Calculated properties

Task: estimate the PBEsol ΔSCF on r²SCAN+rVV10 geometries result for a surface Al atom (bonded to 6 O; 1.7 Å below the surface's top heavy atom; one of 10 alike) of bare α-Al2O3(1-102) (remark: its calibration, in a metal, may not carry over).
Answer: Al 2p3/2 BE (vs. E_vac, one-point calibration to experiment) 79.15 eV